According to optB86b-vdW on r2SCAN geometries, Pd migration by the interstitial mechanism in Nb (space group Im-3m) (remark: not checked against measurements) has a solution energy at the highest saddle (against bulk Pd) of 2.86 eV.

According to r²SCAN, Y migration by the vacancy mechanism in Ti2AlN (space group P63/mmc) (on Al's site, paired with a vacancy of Al) has a magnetic moment of Y (at the transition state) of 0 μB, a relaxation volume (at the transition state) of 11.6 Å³, a shortest Y-Al distance (at the transition state) of 2.80 Å and a shortest Y-Ti distance (at the transition state) of 2.81 Å.

According to RPBE//r2SCAN+rVV10, the reaction Si-H* + AlCl3 → Si-AlCl2* + HCl (ligand exchange on a hydrogen-ended surface) on Si₀.₅Ge₀.₅(100)-(2×1):H surface (one H per dimer atom) (1.22 nm² supercell) (remark: not checked against measurements; one random arrangement of the alloy) has an activation barrier (from the adsorbed state) of 1.32 eV, a transition-state energy (relative to the separated reactants) of 1.46 eV, a reverse barrier (from the adsorbed products) of 0.45 eV and an overall barrier (largest rise from any state to a later one, desorption included) of 1.46 eV.

According to r2SCAN+rVV10, initially bare ZrN(100) with 9.5 N per nm² removed and 2 O put in place of each (0.84 nm² supercell) (remark: a rebuilt layer, which a real surface needn't reach; the slab may be too thin) has a mean Bader charge (added O bonded to 2 Zr) of -1.27 e and a mean O-Zr bond length (added O bonded to 2 Zr) of 1.986 Å.

At the r2SCAN+rVV10 level, (Sc, Mo):Hf₀.₅Zr₀.₅O₂, antipolar orthorhombic Pbca, Sc/(all cations) = 12.5%, Mo/(all cations) = 6.25% (zero external stress, random alloy modelled by one Hf₁₃Zr₁₃Sc₄Mo₂O₆₄ SQS) shows a mean Bader charge of Sc of 2.14 e, a mean Bader charge of Hf of 2.73 e, a mean Bader charge of Zr of 2.69 e, a mean Bader charge of Mo of 2.84 e and a mean Bader charge of O of -1.32 e.

At the r2SCAN+rVV10 on r2SCAN geometries level, amorphous TiO₂ with one added Sn atom (energetically preferred site of each cell, arithmetic mean over cells) (remark: not checked against measurements; a learned potential made the glass; a charge between them is left out, as it didn't stay on the guest) shows a transition level above valence band (+4/+2) of 2.36 eV.

According to r²SCAN, an ordered alloy with As substituting for 1 of 16 W atoms in W (space group Im3̄m) (uncharged W₁₅As ordered cell, symmetry Pm-3m, pulled along [100] under uniaxial stress) (remark: not checked against measurements; earlier instabilities weren't tested) has an ideal tensile strength (first peak of the true stress) of 25.6 GPa, an engineering tensile strain at the peak stress of 14.2 % and a change in the ideal tensile strength from the pure host's of -20.9 %.

According to rev-vdW-DF2, the band of the symmetric Mo-N stretch of N bonded to two C and two Mo (mixed with the motion of the slab's own bonds; one mode per cell) at the reacting site before the step NMe2* + H* → HNMe2 (earlier: HNMe2 dissociates at a bond to H) on pristine Mo(110) (1.1 nm² surface cell) (remark: not checked against measurements) has an infrared intensity (per cell, field normal to the surface) of 1.7 km/mol.